First-principles data

ZrRh₇ (Fm-3m, no. 225) | r2SCAN | rigidity modulus 136 GPa | tensile modulus 347 GPa | Poisson's coefficient ν 0.27 | crystal density 11.7 g/cm^3 | bulk modulus B 252 GPa | universal anisotropic index 0.41
C₅H₆FN₃O₃ (P2₁/m, no. 11) | r2SCAN+rVV10 | rigidity modulus 7.4 GPa | tensile modulus 19.7 GPa | Poisson's coefficient ν 0.32 | crystal density 1.75 g/cm^3 | bulk modulus B 14.7 GPa | universal anisotropic index 19
MgAg₂Zn₂ (C2/m, no. 12) | r2SCAN | rigidity modulus 21.3 GPa | tensile modulus 58.9 GPa | Poisson's coefficient ν 0.38 | crystal density 7.61 g/cm^3 | bulk modulus B 84.7 GPa | universal anisotropic index 21
BiTi₂TaO₈ (C2/m, no. 12) | r2SCAN | rigidity modulus 63.8 GPa | tensile modulus 158 GPa | Poisson's coefficient ν 0.24 | crystal density 6.64 g/cm^3 | bulk modulus B 74.7 GPa | universal anisotropic index 3.1
Ca₅MnO₆ (C2/m, no. 12) | r2SCAN+U | rigidity modulus 76.3 GPa | tensile modulus 189 GPa | Poisson's coefficient ν 0.24 | crystal density 3.66 g/cm^3 | bulk modulus B 122 GPa | universal anisotropic index 0.01
Pd₅SbAs (P4/mmm, no. 123) | r2SCAN | rigidity modulus 26.0 GPa | tensile modulus 73.9 GPa | Poisson's coefficient ν 0.42 | crystal density 10.5 g/cm^3 | bulk modulus B 155 GPa | universal anisotropic index 3.1
Y2Cu2P3 (C2/m) | r2SCAN | rigidity modulus 61.8 GPa | tensile modulus 155 GPa | Poisson's coefficient ν 0.25 | crystal density 5.26 g/cm^3 | bulk modulus B 103 GPa | universal anisotropic index 0.29
KHf₂(PO₄)₃ (R-3c, no. 167) | r2SCAN | rigidity modulus 53.5 GPa | tensile modulus 141 GPa | Poisson's coefficient ν 0.32 | crystal density 4.30 g/cm^3 | bulk modulus B 129 GPa | universal anisotropic index 0.69; vs expt.: density 4.39 g/cm³ (single crystal, X-ray density, X-ray diffraction)
Ba₂MgZn₃ (Cmcm, no. 63) | r2SCAN | rigidity modulus 12.1 GPa | tensile modulus 30.8 GPa | Poisson's coefficient ν 0.27 | crystal density 4.67 g/cm^3 | bulk modulus B 21.7 GPa | universal anisotropic index 0.27
lomonosovite (Na₅Ti₂Si₂O₉(PO₄)) | r2SCAN | rigidity modulus 51.5 GPa | tensile modulus 131 GPa | Poisson's coefficient ν 0.27 | crystal density 3.11 g/cm^3 | bulk modulus B 90.4 GPa | universal anisotropic index 0.36; vs expt.: Na5Ti2Si2O9(PO4) (lomonosovite, P1): density 3.15 g/cm³
Ba₇Ti(BO₃)₆ (R-3, no. 148) | r2SCAN | rigidity modulus 30.4 GPa | tensile modulus 79.4 GPa | Poisson's coefficient ν 0.31 | crystal density 4.80 g/cm^3 | bulk modulus B 66.3 GPa | universal anisotropic index 0.11
Ta₂VMn (P4/mmm, no. 123) | r2SCAN | rigidity modulus 94.1 GPa | tensile modulus 240 GPa | Poisson's coefficient ν 0.28 | crystal density 12.9 g/cm^3 | bulk modulus B 177 GPa | universal anisotropic index 0.14